Computed values

[optB86b-vdW] YAlTe3 in R3m: formation energy per atom = -0.90 eV atom⁻¹
[r²SCAN] Li2Ti3Ag4Cd in P4/mmm, (001) surface: γ_surf = 0.80 J m-2
[r²SCAN+rVV10] Hg3AsS4Cl in P31c: volume per atom = 24.5 Å^3/atom
[an optimally tuned hybrid (PBE-based, with a spin-orbit correction)] defect chalcopyrite CdAl2Se4: offset of the lowest direct gap above the band gap, calculated with the optimally tuned hybrid = 0.00 eV
[r²SCAN+rVV10] KCdPS4 in I-4: hole effective mass in the heaviest direction = 1.05 m0, splitting between the top two valence bands at the VBM = 0.40 eV, minimum direct CB1–CB2 splitting near the CBM = 1.11 eV, minimum VB1–VB2 splitting over states near the VBM = 0.34 eV
[r²SCAN+D4] AgI in P-6m2: theoretical density = 5.26 g/cm3 [measured: AgI (iodargyrite, P63mc): density = 5.5 g/cm³]
[PBEsol] CaAu3P2 in P6_3/mmc, wavelength: 633, thickness: 10: lowest plasma energy ħω_p over all polarisations = 0.43 eV, spectral width of the transparent region above the lowest plasmon frequency = 0.00 eV, optical reflectivity at a wavelength of 633 nm = 33 %, plasmonic figure of merit −ε′/ε″ at 633 nm = 0.00, perceptual lightness L* = 69, CIELAB red–green component = -4
[r²SCAN] Cs2Au2Cd in Immm: current spin polarization P (majority minus minority) = 0.0 %
[PBE] Y3Si2 in P4/mbm, wavelength: 633, thickness: 10: lowest plasma energy ħω_p over all polarisations = 2.35 eV, energy E_pl of the lowest-lying plasmon = 13.87 eV, plasmonic figure of merit −ε′/ε″ at 633 nm = 0.00, perceptual lightness L* = 75, hyperbolic bandwidth = 0.00 eV
[r²SCAN+rVV10] Bi2Sn2Se5 in C2/m: formation energy per atom = -0.42 eV atom⁻¹
[r²SCAN] KHCO2 in Cmcm: volume per atom = 13.7 Å^3/atom
[PBEsol, from the optical spectrum] SrPdCd2 in Cmcm, wavelength: 532, thickness: 10: Drude plasma frequency = 4.61 eV
[r²SCAN] RbMoO3Cl in Cm: volume per atom = 18.8 Å^3/atom
[PBEsol] SrCaPt in F-43m: line resistivity at 8 nm linewidth and 300 K (square cross-section) = 74.2 μΩ cm
[r²SCAN] CdZnGe2O6 in C2/c: electron density-of-states effective mass = 0.29 m0, smallest principal value of the conduction-band effective mass tensor = 0.27 m0, effective electron mass m_n* in the direction of largest mass = 0.31 m0, splitting between the lowest and next conduction bands at the conduction band minimum = 3.30 eV, hole DOS mass = 7.13 m0, effective hole mass m_h* along the direction of smallest mass = 2.40 m0
[r²SCAN] ZrRu2Zn in Fm-3m: volume per atom = 15.3 Å^3/atom
[PBEsol, harmonic] SrIn2Ga2 in I4/mmm, element: Sr: 1D u_rms (Sr, 298 K, PBEsol) = 0.125 Å
[HSE06] PbWO4 in P2/c (remark: without LO-TO splitting): highest Γ-point phonon frequency = 934 cm-1 [measured: PbWO4 (scheelite, I41/a): highest zone-centre phonon = 905 cm⁻¹ (single crystal, Raman, Ag mode)]
[r²SCAN] ScZrP2 in P4/mmm: formation energy per atom = -1.63 eV atom⁻¹
[r²SCAN, for the best-conducting or the mean polarisation] Th2Zn17 in R-3m (remark: above a zero of ε1 at 0.74 eV that is too damped to count): energy of the lowest-lying plasmon mode for the most conducting or the mean polarization = 13.17 eV
[r²SCAN+rVV10] Li2HgCl4 in I-42m: B_0 = 17 GPa
[r²SCAN] VWP2 in P-3m1: formation energy per atom = -0.67 eV atom⁻¹
[r²SCAN+rVV10] Tl4InBrCl4 in R-3m: theoretical density = 6.86 g/cm3, energy above the lowest-energy combination of other phases = 23 meV atom⁻¹, cohesive energy per atom = 2.98 eV atom⁻¹
[PBEsol] xenotime YPO4 in I41/amd: mean linear thermal expansion coefficient at 300 K (full QHA, PBEsol) = 4.5 10⁻⁶/K, proportion of the positive thermal expansion contribution cancelled by negative-Grüneisen phonons at 300 K in PBEsol = 13 % [measured: linear thermal expansion coefficient = 5.4 10⁻⁶/K (xenotime, high-temperature XRD)]